Computed values

[r²SCAN] Cs3BS3 (P21/c): B_0 = 13 GPa